Ca5Sn2As (I4/mcm) | r2SCAN | hull distance 88 meV/atom | cohesive energy 3.34 eV/atom | crystallographic density Dx 3.58 g/cm3 | heat of formation with spin-orbit effects included -0.867 eV/atom
Bi2Se3O10(11-1)/InAs(110) interface | r2SCAN+rVV10 with HSE06 band edges | barrier height for electrons going from InAs to Bi2Se3O10 1.92 eV
tetragonal HfNiIr2 (P4/mmm) | r2SCAN | Vzz(Ir) 12.9 ×10²¹ V/m² | asymmetry parameter of the electric field gradient at Ir 0.15 | absolute value of the nuclear quadrupole coupling constant of iridium 254 MHz | highest ν_NQR(Ir) 127 MHz
Sr7Y6F31 (R3) | HSE06 | calculated direct gap Eg^dir 1.72 eV
Ba2MnPt3Sb4 (P-4m2) | r2SCAN+rVV10 | absolute value of the nuclear quadrupole coupling constant of manganese 1.45 MHz | highest ν_NQR(Mn) 0.436 MHz
Sr5Sn2Bi (I4/mcm) | r2SCAN | formation energy from the elements -0.88 eV/atom
TmAcWO6 (P312), Mg on Tm's site, in the growth that favours it most | r2SCAN with HSE06 band edges | midgap formation energy 0.28 eV
orthorhombic La2MnIr2 (Immm) | r2SCAN + SOC | μ_orb of Mn (spins ∥ [0.77 1 0]) 0.025 μ_B | μ_orb of Ir (spins ∥ [0.77 1 0]) 0.011 μ_B
trigonal Ba3YRh2O9 (P-3m1) | r2SCAN | spin-wave exchange stiffness D 408 meV Å² | Aex 2.4 pJ/m
orthorhombic CrFeRuGa (Imm2) | r2SCAN | distance between the nearest iron and ruthenium atoms 2.62 angstrom
tetragonal CsKAu4P2 (I-4m2) | r2SCAN+rVV10 | Vzz(Au) -57.6 ×10²¹ V/m² | asymmetry parameter of the electric field gradient at Au 0.53 | absolute value of the nuclear quadrupole coupling constant of gold 761 MHz | highest ν_NQR(Au) 398 MHz
tetragonal Ba2CoN2 (I4/mmm) | r2SCAN | energy separation to the next valence band of the same spin 0.00 eV